LaAuZn2Si in Imm2, orthorhombic by DFT-HSE06 (remark: doubtful: it includes the strain energy of another functional's geometry) => heat of formation -0.6 eV atom⁻¹
RuRh8 in I4/mmm, tetragonal by DFT-PBEsol => heat of formation 0.0 eV atom⁻¹
W2MoS4Te2 in Cm, monoclinic, 2D sheet, 1L by r2SCAN+D3(BJ) => electron effective mass 0.54 m_e
Tl2PbZrS4 in C2/c, neutral H interstitial, 32-atom cell, from the pure elements by DFT-PBEsol => E_form 1.5 eV
ZrNbO4 in C2/m, monoclinic, neutral zirconium vacancy (V_{Zr}), 36-site supercell, all Δμ = 0 relative to the elemental phases by DFT-r2SCAN => E_form 3.6 eV
InSb2Te4 in R-3m, rhombohedral by DFT-r2SCAN => D(E) averaged from about 0.2 eV below to about 0.2 eV above E_F 0.421 states/eV per atom
Mo6PtNi in P4/mmm, tetragonal, rhenium atom occupying a molybdenum lattice site (Re_{Mo}) (next to 8 Mo and 4 Ni), site fraction 1/24 by DFT-r2SCAN => energy of substitution -0.5 eV
Ba2ScTiO6 in Fm-3m, cubic by optPBE-vdW => D(E) averaged from about 0.4 eV below to about 0.4 eV above E_F 0.693 states/eV per atom, largest local magnetic moment (spin contribution) 0.000 μ_B
Ba4Sr4Ca5(1 0 0) surface in I4/m, tetragonal, film 7.4 angstroms in thickness by vdW-DF2 (remark: doubtful: it includes the strain energy of another functional's geometry) => specific surface energy 0.3 J m-2
Ta5Nb4Pd in P4/mmm, (101) surface, 12.8 Å film by rev-vdW-DF2 => D(E) averaged from about 0.2 eV below to about 0.2 eV above E_F 1.006 states/eV per atom
SrCu2SiS4 in I-42m, tetragonal by DFT (LDA) (remark: doubtful: it includes the strain energy of another functional's geometry) => heat of formation -1.0 eV atom⁻¹
Ti2PtCuAl2 in P-6m2, Mn substituting for Ti, 1 in 16 by r2SCAN+rVV10 => largest local magnetic moment (spin contribution) 3.895 μ_B
SrPt2Si in P3212, trigonal, lanthanum atom occupying a strontium lattice site (La_{Sr}), site fraction 1/9 by DFT (LDA) => D(E) averaged from about 0.4 eV below to about 0.4 eV above E_F 0.396 states/eV per atom
Sc8Si3Te4Se in R-3m, rhombohedral, molybdenum atom occupying a scandium lattice site (Mo_{Sc}) (next to 3 Si and 3 Te), site fraction 1/16 by DFT-r2SCAN => unit cell dimension a 7.941 Å, unit-cell edge length c 19.97 Å, mean distance between the dopant and its 6 nearest neighbours 2.775 Å, ΔV_atom/V_atom -1.439 %
Hf4AlC2Se in P-6m2, (11-20) surface, 8.3 Å film by DFT-r2SCAN => calculated energy gap 0.0 eV
Mg2SeI2 in R-3m, rhombohedral, 2D sheet, 1L by rev-vdW-DF2 => heat of formation -1.3 eV atom⁻¹